Computed values

Ti2PtPdGa2 in P-6m2, at 4 GPa; DFT (PBEsol); calculated band gap: 0.00 eV
ordered Si<sub>0.5</sub>Ge<sub>0.25</sub>Sn<sub>0.25</sub> in R3m; HSE06 hybrid DFT; calculated band gap: 0.48 eV